DFT results

When a tungsten vacancy near the interface of amorphous HfO₂ on monolayer WSe₂ (3.2 Å from interface 2 on the monolayer WSe₂ side, 6-fold Se-coordinated site) is calculated with HSE06+D3(BJ) (remark: one site in one model; the carrier is trapped on other atoms nearby; not converged with the cell's size; this method missed its lab check), the vertical -3→-4 CTL above the VBM of 1L WSe₂ is 1.78 eV, the reorganization energy in the final charge state, q = -3 → -4 is 0.41 eV, the vertical -4→-3 CTL above the VBM of 1L WSe₂ is 1.31 eV, the reorganization energy in the final charge state, q = -4 → -3 is 0.06 eV and the ΔQ between the relaxed geometries of charge states -3 and -4 is 3.2 amu^½ Å.
When a Se vacancy near the interface of amorphous Al2O3 on monolayer WSe2 (1.5 Å into the monolayer WSe2 from interface 2, at a site bonded to 3 W) is calculated with HSE06+D3(BJ) (remark: one site in one model; this method missed its lab check; includes rebonding), the vertical 0→-1 CTL above the VBM of 1L WSe₂ is 1.45 eV, the reorganization energy in the final charge state, q = 0 → -1 is 0.26 eV, the vertical -1→0 CTL above the VBM of 1L WSe₂ is 0.91 eV, the reorganization energy in the final charge state, q = -1 → 0 is 0.27 eV and the ΔQ between the relaxed geometries of charge states 0 and -1 is 5.1 amu^½ Å.